At the GGA-PBE level, orthorhombic Ba3AlAs3 in Cmce (shear strain of +1.5% between the [010] and [001] directions) shows an electron effective mass of 0.67 m₀.